CaGeSe2 (space group R-3m), (10-17) face by r²SCAN+rVV10 => E_surf 0.4 J m-2
beta-Be(OH)2, (001) face by r²SCAN => E_surf 0.8 J m-2
Pr2Pd4P3 (praseodymium palladium phosphide) (space group I-4m2), (001) face by r²SCAN => E_surf 1.3 J m-2
La2GaN3 (lanthanum gallium nitride) (space group C2/c), (11-1) face by r²SCAN => E_surf 1.2 J m-2